Calculated properties

| Compound | Symmetry | Case | Theory | Result | experiment |
|---|---|---|---|---|---|
| FeAl2O4 | I4_1/amd | - | r2SCAN+U | net magnetization 0.00 μ_B/atom | - |
| Cd4TeSe3 | Pmm2 | gap: HSE06, wavelength: 589, thickness: 500 | r2SCAN with independent particles and HSE06's gap, where absorption reaches 1 per μm | photon energy at which the absorption coefficient reaches 1 μm⁻¹ 1.45 eV | - |
| MgZn4Te5 | P3m1 | - | r2SCAN+rVV10 | net magnetization 0.00 μ_B/atom | - |
| C14 Ti2Ni3Si | - | double counting: fixed, bands: pbesol, kelvin: 600 | PBEsol+DMFT at 600 K with a fixed double counting | share of the density of states projected onto magnetic ions at the poorer gap edge in dynamical mean-field theory (0 if there is no gap or a wide band sets it) 0.00 % | - |
| Ba2MgO3 | Fddd | - | HSE | calculated energy band gap 3.56 eV | - |
| Fe3NiP2 | P-62m | (20-21) surface | r²SCAN | surface formation energy 1.74 J/m^2 | - |
| Li2ZrN2 | P-3m1 | - | r²SCAN | average volume per atom 10.1 Å³ per atom | - |
| Na2Sn2S3 | P-1 | no spin | r2SCAN+rVV10 | ΔH_f -0.84 eV atom⁻¹ | - |
| Li2B2O4(OH)4 | P2_1/c | - | r2SCAN+rVV10 | mass per unit volume 2.09 g/cm³; E_hull (compound itself excluded from the hull) 97 meV/atom; energy of cohesion 4.62 eV atom⁻¹ | density 1.97 g/cm³ (measured density) |
| Zr2TiC2 | C2/m | (001)-oriented surface | r²SCAN | workfunction 2.86 eV | - |
| Mg5Pd | P-62m | - | r²SCAN | modulus of rigidity 22 GPa; Young's modulus (Y) 59 GPa | - |
| HfTa5Mo6 | Immm | - | the RPA on the bulk modulus (on r2SCAN's orbitals) | B_0 (RPA) 222 GPa | - |